HSE06 predicts that trigonal Pb5SnS4Se2 in #164 has a calculated energy band gap of 0.61 eV.
HSE06 gives the (100) surface of ScHfTi2Sb2 in I4mm (9.9 Å film) a calculated energy band gap of 0.00 eV.
HSE06 predicts that a (100) surface slab of Y2Pd2In (about 8 Å thick, with Cu for the outermost Pd) has a calculated energy band gap of 0.00 eV.
HISS predicts that tetragonal CaMnSb2 in #129 (remark: not the ground state) has a calculated energy band gap of 0.00 eV.
HSE12s+SOC predicts that a tetragonal CaPdPtGe2(100) slab in #119 (8.6 Å film) has a calculated energy band gap of 0.00 eV.
PBEsol gives a cubic MgIrCoAl(110) slab in #216 (8.4 Å film) a calculated energy band gap of 0.00 eV.
HSE06 predicts that the (100) surface of Zr2Si in I4/mmm (3.9 Å film) has a calculated energy band gap of 0.00 eV. Measurements on bulk Zr2Si (tetragonal, I4/mcm) find a band gap of 0 eV (metallic, no gap).
vdW-DF-cx predicts that a monoclinic IrCo5(010) slab in #8 (7.6 Å film) has a calculated energy band gap of 0.00 eV.
GW (G0W0 from r2SCAN) gives a monoclinic Sc5Ga2N7(100) slab in #12 (9.8 Å film) a calculated energy band gap of 2.24 eV.
rev-vdW-DF2 gives monoclinic In2AlGaO6 in #8 a calculated energy band gap of 1.82 eV.
HSEsol gives monoclinic CuAg3Cd2Si2Te8 in #5 a calculated energy band gap of 1.03 eV.
MS-PBEl predicts that an orthorhombic W2Cr(001) slab in #63 (10.9 Å film) has a calculated energy band gap of 0.00 eV.
MS2 gives tetragonal CaSnS2 in #123 a calculated energy band gap of 0.00 eV.
HISS predicts that a monoclinic Sr2Zr3O8(110) slab in #12 (16.9 Å film) has a calculated energy band gap of 5.98 eV.
rVV10 predicts that trigonal NiSe in #164 has a calculated energy band gap of 0.00 eV.
HSE06 predicts that an orthorhombic Fe2GeO5(010) slab in #63 (9.8 Å film) (remark: doubtful) has a calculated energy band gap of 1.70 eV.
r2SCAN predicts that a tetragonal LaRhAsO(100) slab in #129 (8.2 Å film) has a calculated energy band gap of 0.00 eV.
AM05 predicts that the (010) surface of ZrTi2Nb6 in C2/m (4.6 Å film) has a calculated energy band gap of 0.00 eV.
HSE06 predicts that monoclinic V3PtN in #12 has a calculated energy band gap of 0.00 eV.
HSE06 gives Hf3ZrSe4H8 in R3m a calculated energy band gap of 1.07 eV.
HSE06 predicts that a (100) film of TiCo2Al (about 9 Å thick (on the ordered crystal's own axes)) has a calculated energy band gap of 0.00 eV.
HSE12 predicts that trigonal AlGeO3 in #162 has a calculated energy band gap of 5.56 eV.
GAM gives CuInSn in F-43m a calculated energy band gap of 0.00 eV.
HSE06+D3(BJ) predicts that an ultrathin sheet of monoclinic ZrTi2Se6 in #12 (2 layers) (remark: doubtful) has a calculated energy band gap of 0.35 eV.